Q: What does SCAN give for CaAl2ZrO6 (P4/mmm)?
A: The calculated band gap is 2.18 eV.